reaction H2* → 2 H* on Al-terminated θ-CuAl2(001) precovered with 2.7 (Cp) per nm², simulation cell of 1.83 nm² in the surface plane | harmonic transition-state theory on RPBE//rev-vdW-DF2 | log10 k_fwd (s⁻¹) at 200 °C: -3.0 | log10 k_fwd (s⁻¹) at 300 °C: -0.6 | log10 k_fwd (s⁻¹) at 400 °C: 1.0 | log10 k_b (s⁻¹ per site, unit coverages) at 300 °C: 3.3 | common logarithm of the reaction probability per surface collision from the gas phase at 300 °C, layer blocking not included: -14.1
RuAl [Pm-3m], Co on Al's site at the antiphase boundary on (112), with a shift of 1/2[11-1], after sliding sideways from the ideal structure | PBEsol on r²SCAN geometries (remark: not checked against measurements; this method finds another magnetic state) | ΔE_seg (site adjacent to the fault plane, nearest position, negative = segregation favored): -0.794 eV
W adatom (single) on W(110), top layer W_3Ta in composition | transition-state theory on PBEsol with r²SCAN+rVV10's prefactor (remark: not checked against measurements; the added element's arrangement is assumed) | per-path rate constant for hopping in the lowest-barrier direction at 25 °C: 4e-15 s⁻¹ | per-path rate constant for hopping in the lowest-barrier direction at 100 °C: 9.4e-10 s⁻¹ | per-path rate constant for hopping in the lowest-barrier direction at 250 °C: 0.0013 s⁻¹ | per-path rate constant for hopping in the lowest-barrier direction at 400 °C: 3.1 s⁻¹
gas-phase reaction ZnMe(CH2Ph) → ZnMe + CH2Ph | PBE0-D3(BJ) | Zn-C bond length to the leaving ligand in the reactant: 1.948 Å | total Wiberg-Mayer bond index to the leaving ligand: 0.50 | relaxed force constant of the breaking bond: 210 N/m | sum of Bader atomic charges over the leaving ligand in the reactant: -0.43 e | electronic dissociation energy to frozen fragments: 305 kJ mol⁻¹
gaseous Ru(OAc)⁻, quintet, anion of: (acetato)ruthenium | ωB97X-D3(BJ) | zero-point energy E_ZP: 1.371 eV | harmonic frequency of the softest vibrational mode: 34 cm⁻¹ | highest harmonic vibrational frequency: 3160 cm⁻¹
Σ53 (720)[001] symmetric tilt grain boundary in fcc Ir | RPBE (remark: the same calculation in r2SCAN missed its lab check) | grain boundary energy: 1.816 J/m²
cluster of 4 Ti atoms on the bare MgO(100) surface, lowest-energy structure found, unreacted with the surface | rev-vdW-DF2 (remark: the same calculation in r2SCAN+rVV10 missed its lab check) | per-atom dissociation energy of the supported cluster into isolated adatoms: 1.56 eV | E_(N−1) + E_1 − E_N (adsorbed clusters and isolated adatom): 2.68 eV | excess energy per atom relative to the bulk metal: 2.05 eV | per-atom atomization energy of the supported cluster, to free atoms and the bare surface: 3.33 eV | splitting energy into 2-atom + 2-atom adsorbed clusters: 2.69 eV
Mo(CO) on Mo(111) | rev-vdW-DF2 | net atoms-in-molecules (AIM) charge of the adsorbate: -0.77 e | ΔΦ upon adsorption (1 adsorbate per 1.2 nm²): 0.14 eV | highest-frequency harmonic mode of the adsorbate: 1329 cm⁻¹
SiF2I adsorbed on Si-terminated TaSi2(10-12) | rev-vdW-DF2 | net atoms-in-molecules (AIM) charge of the adsorbate: -0.44 e | ΔΦ upon adsorption (1 adsorbate per 1.53 nm²): 0.22 eV | highest-frequency harmonic mode of the adsorbate: 823 cm⁻¹
gas-phase reaction Rh(hfac)(C2H4)2 + H2 → RhH(C2H4)2 + Hhfac, hfac: hexafluoroacetylacetonato | transition-state theory on CCSD(T)//PBE0-D3(BJ) (remark: not checked against measurements; the saddle lies below the separated products; oxidative addition wasn't searched) | decadic logarithm of the rate per molecule (s⁻¹) at T = 200 °C with 100 Pa of the co-reactant: -8.6 | decadic logarithm of the rate per molecule (s⁻¹) at T = 300 °C with 100 Pa of the co-reactant: -6.3 | decadic logarithm of the rate per molecule (s⁻¹) at T = 400 °C with 100 Pa of the co-reactant: -4.7
aqueous oxidation of the Si-H bond of SiH-H on an edge of a ten-atom cage cut from silicon and capped with H, as on a (100) face (a cluster model of silicon) by H2O2, with 3 extra water molecules treated explicitly, 1 mol L⁻¹ etchant, oxidation via a multistep mechanism | ωB97M-V/SMD//B3LYP-D4 (remark: this method missed its lab check) | largest free energy barrier at 25 °C measured from the reactants or any preceding minimum: 137.2 kJ mol⁻¹ | log10(k_Eyring/s⁻¹) per bond at 25 °C with 1 mol/L etchant: -11.2 | log_10 of the second-order transition-state theory rate constant per bond in M⁻¹ s⁻¹ (25 °C, dilute limit): -11.2
amorphous Al2O3 with 7.2×10¹⁴ OH/cm², reaction O-[C4H12NSi]* + Ru(EtCp)2 → O-Ru(EtCp)* + [C4H12NSi]EtCp (Ru(EtCp)2 = bis(ethylcyclopentadienyl)ruthenium) at a full inhibitor layer of bis(dimethylamino)dimethylsilane (bound by SiMe2(NMe2)2 + H* → SiC4H12N* + C2H7N; 1.8 per nm²), lateral cell area: 1.11 nm² | HSE06-D3(BJ)//r²SCAN+rVV10 (remark: not checked against measurements; from a constrained structure, not a true saddle; one patch of a glass that a learned potential made; the slab has a lower form) | apparent activation energy relative to the separated reactants: 5.62 eV | activation energy E_a referenced to the adsorbed state: 6.38 eV
hydroxylated β-Ga2O3(010), with 5.8 terminal OH and 5.8 bridging OH per nm², after adsorbing 4.4 HF per nm², removal of one surface atom as H2O(g), 1.37 nm² cell | r²SCAN+rVV10 (remark: not checked against measurements; an upper bound) | energy required for removal at the least strongly held site found, any ligands being taken from the surface: 0.96 eV
free pair of neutral neon and bromine atoms, head-on impact, CM-frame energies, lowest electronic state obtained | scalar-relativistic LDA (remark: not checked against measurements) | minimum interatomic separation R_min in a collision at 1000 eV: 0.4446 Å | minimum interatomic separation R_min in a collision at 3000 eV: 0.2918 Å
(10-14) NiCl2, reaction Ni* + 2 Cl* + 2 Hacac(g) → Ni vacancy + Ni(acac)2(g) + 2 HCl(g) at a top Ni atom (originally bonded to 5 Cl), lateral cell area of 1.44 nm² | rev-vdW-DF2//r²SCAN+rVV10 (remark: r2SCAN+rVV10 missed its lab check on which materials etch; another spin state is close in energy; its electronic state is in doubt) | overall reaction energy, normalised to the number of atoms removed: 1.87 eV
Cu on Zr's site in amorphous Cu50Zr50, mean over sites | RPBE on r²SCAN geometries (remark: not checked against measurements; a learned potential made the glass; only 1 site gave a value) | substitutional defect formation energy (bulk Cu and bulk Zr reservoirs): 0.49 eV
surface step CH2C(C)C* + O* → CHC(C)C* + OH* on the (10-15) face of ruthenium | optB88-vdW//rev-vdW-DF2 (remark: the same calculation in rev-vdW-DF2 missed its lab check) | ΔE‡ from the separately adsorbed reactants: 2.10 eV
adsorbed CHC on the Al/Rh-terminated (110) surface of RhAl, simulation cell of 1.01 nm² in the surface plane | rev-vdW-DF2 (remark: not checked against measurements; the surface itself rearranges; at best metastable in rev-vdW-DF2) | average formation energy per adsorbate at a coverage of 10.9 nm⁻², relative to gas-phase CH4 and H2: 4.24 eV
gas-phase electron–CBrI3 collision process yielding the CBrI2⁺ fragment ion, a neutral I atom and 2 free electrons | CCSD(T)//ωB97X-D3(BJ) | thermochemical onset at 0 K: 9.15 eV
α-quartz SiO2 [No. 154], vanadium incorporated on the Si sublattice, charge -1, spin 1, about C2 symmetry, nucleus: O with 2 Si at 1.60 to 1.63 Å, 4.1 Å from the atom with the most spin, mean of 2 alike | r²SCAN on HSE06 geometries | quadrupolar coupling constant χ of oxygen-17: -4.89 MHz | net spin within the atom's Voronoi cell: 0.001 electrons
a shorted capacitor of wurtzite AlN (0001) between Cu(110) electrodes, 8 cation planes thick, fcc Cu strained to fit the film, abrupt single-domain model | PBEsol on r²SCAN+rVV10 geometries (remark: not checked against measurements) | electric field across the film thickness (negative when opposing the polarisation): -6.3 MV/cm
antipolar o-ZrO2 (Pbca) with 3.12% Mg cation substitution compensated by 1.56% vacancies on the O sublattice, in-plane lattice fixed to the polar phase's (001) plane at -2% biaxial strain, most stable orientation of this phase, one Zr31MgO63 special quasirandom structure | GGA-PBEsol (remark: not checked against measurements) | minimum pseudocubic lattice parameter: 4.948 Å | intermediate pseudocubic lattice parameter: 5.143 Å | length of the longest pseudocubic cell edge: 5.251 Å
amorphous SiBCN with 8% H (modelled as Si28B24N54C8H10), reaction B-N + NH3 → B-NH2 + H-N of one molecule with one B-N bond, at one 1.46 Å bond picked for a low transition state, with the attacked B bonded to 1 N and 2 C, and the leaving N to 1 B and 2 Si at angles of 98° and 130° to the bond | r²SCAN+rVV10 (remark: this method missed its lab check on reaction energies; the glass is a bond-switching model; this glass's gap and easiest reactions may be those of defects; the attacked bond doesn't fully break) | Gibbs free energy of reaction at 25 °C with each gas at 1 bar: -0.08 eV | Gibbs free energy of reaction at 400 °C with each gas at 1 bar: 0.57 eV | Gibbs free energy of reaction at 900 °C with each gas at 1 bar: 1.40 eV
aqueous-phase Si-N cleavage by HF + AcOH in Si(OH)3-NH2 (SiN cluster model), microsolvated by 3 additional H2O, c(preassociated etchant) = 1 mol/L, associative path | r²SCAN-D4/SMD//B3LYP-D4 (remark: this method missed its lab check) | ΔG(separated reactants → reactant complex) at 25 °C: -21.0 kJ mol⁻¹ | Gibbs energy of activation Δ‡G for TS1 measured from the isolated reactants (formation of the Si-F bond, 25 °C): -6.8 kJ mol⁻¹ | G(adduct intermediate) − G(separated reactants) at 25 °C: -49.9 kJ mol⁻¹ | G(TS2) − G(separated reactants) for the Si–N bond-breaking step at 25 °C: -37.0 kJ mol⁻¹ | Gibbs free energy of the product complex relative to the separated reactants at 25 °C: -88.6 kJ mol⁻¹
Si(100)-(2×1) slab fully H-capped at the dimers, one H per dimer atom, etch step (*Si)2(*SiH)SiH + F(g) → (*Si)2(*SiH)Si• + HF(g) (F• taking H), lateral cell area of 1.18 nm² | RPBE//r²SCAN+rVV10 (remark: r2SCAN+rVV10 missed its lab check on barriers; no saddle was found; semilocal DFT tends to lower or remove radicals' barriers) | max_(i<j) (E_j − E_i) along the reaction path, including desorption: 0.00 eV
clean Co(0001) surface, surface Co atom (bonded to 9 Co, and to N of the adsorbate; 0.1 Å above the adsorbate-free surface's top heavy atom) beside intact adsorbed aniline, adsorption density 1.19 nm⁻² | PBEsol ΔSCF on r²SCAN+rVV10 geometries (remark: its lab check passed, but had no case like this; about the mean of a spin-split line) | Co 2p3/2 BE shift from the substrate signal: -0.14 eV
gas-phase dissociation SiPh(OMe)⁻ → SiPh + OCH3⁻ | ωB97M-V//ωB97X-D3(BJ) (remark: not checked against measurements) | E_diss at 0 K: 3.69 eV
monoclinic HfO2, interstitial H atom paired with Si incorporated on the Hf sublattice (H_i–Si_Hf), C1-symmetric defect with net charge +1 | HSE06 at r²SCAN's lattice | bond length r(H–O) in the defect centre: 0.982 Å | H...O separation between the hydrogen of the defect and the closest acceptor it points towards: 1.732 Å | average distance between the defect Si atom and 3 neighboring O atoms: 1.635 Å
[Al(H2O)6]³⁺(aq) + C5HF6O2⁻(aq) ⇌ [Al(C5HF6O2)(H2O)4]²⁺(aq) + 2 H2O, ligand, in any protonation state: hexafluoroacetylacetonate | PBE0-D3(BJ)/SMD//B3LYP-D4 with 12 explicit outer waters (remark: the same calculation in ωB97M-V/SMD missed its lab check; the method's mean absolute error on like measurements is 2.2 log units) | log10 of the association constant at 25 °C: 5.8
amorphous In-Zn oxide (In:Zn = 1:3), Zn atom (bonded to 4 O; 3.93 Å from the defect) (the higher in coupling of 2 such) at an O vacancy holding one H (charge +1; as H on metal; the missing O was bonded to 1 In and 3 Zn; nearest metals Zn at 1.9 Å, Zn at 1.9 Å, Zn at 2.5 Å, In at 2.7 Å and In at 3.3 Å) | LAK on r²SCAN geometries (remark: such values missed their lab check; a learned potential made the glass; the structure isn't a minimum in HSE06) | ⁶⁷Zn quadrupole coupling constant (C_Q): 19.5 MHz
low-density amorphous InGaZnO4 (5.24 g/cm³), O atom (neighbours Ga at 1.84 Å (which has 4 O), Zn at 1.86 Å (3 O), In at 2.17 Å (4 O); 2.33 Å from the defect) at an O vacancy (charge +1; the missing O was bonded to 1 In and 3 Zn; nearest metals In at 1.9 Å, Zn at 2.3 Å, Zn at 2.3 Å, Zn at 2.5 Å and Ga at 3.8 Å) | LAK on r²SCAN geometries (remark: a learned potential made the glass; this form is never the stable one in HSE06) | local s spin magnetization inside the PAW sphere: 0.009 electrons | p-electron spin moment of the atom within its PAW sphere: 0.053 electrons
electron-induced heterolysis of gas-phase Rh(CO) into the Rh anion and the CO cation | r²SCAN-D4//ωB97X-D3(BJ) (remark: not checked against measurements; an atom's spin-orbit lowering may be too small) | thermochemical onset at 0 K: 15.24 eV